DFT results

[DFT (r2SCAN)] Pt₄Ti₃ (space group No. 139), under uniaxial strain of -0.8% in the [100] direction: lowest ω_opt(Γ) (< 0 if imaginary) = 63.08 cm-1
[r²SCAN-L] Al₄NbSc (space group No. 216): cell volume per atom = 17 A^3/atom
[DFT (LDA)] GaY2Ag (space group Fm-3m): heat of formation = -0.5 eV atom⁻¹
[SevenNet-l3i5+D3(BJ) (machine-learned potential)] Sb₂Se₂Te (space group No. 160), under uniaxial strain of +1.2% in the [11̄00] direction: energy difference ΔE with respect to the unstrained lattice = 0.432 meV atom⁻¹, axial stress under uniaxial loading (tensile positive) = 0.421 GPa
[r²SCAN+rVV10] platinum digermanide (space group No. 58): electronic density of states near the Fermi level (within about 0.2 eV) = 0.349 states/eV per atom
[SevenNet-l3i5 (machine-learned potential)] Ga₄PAsSb₂ (space group No. 160), at a pressure of 3 GPa: lowest ω_opt(Γ) (< 0 if imaginary) = 39.41 cm-1
[DFT (r2SCAN)] Al₂STe₂ (space group No. 44): heat of formation = -0.8 eV atom⁻¹
[DFT (LDA)] VMoAl₂N₄ (space group No. 156): electronic density of states near the Fermi level (within about 0.2 eV) = 0.303 states/eV per atom